Computed values

compound; symmetry; theory; line resistivity at 8 nm linewidth and 300 K (square cross-section) [μΩ cm]
hexagonal Ni9In7Ga2; #191; GGA-PBEsol; 7.4
orthorhombic Sc2ZrN3; #71; GGA-PBEsol; 21.0
hexagonal ScMg3B8; #191; GGA-PBEsol; 17.3
hexagonal CaRh3Ga2; #191; GGA-PBEsol; 14.1
ScPtZn; Cmcm; GGA-PBEsol; 18.5
tetragonal NbZn2Ga; #123; GGA-PBEsol; 26.7
ScHfB4; Pmma; GGA-PBEsol; 19.2
hexagonal Ti2InC; #194; GGA-PBEsol; 18.2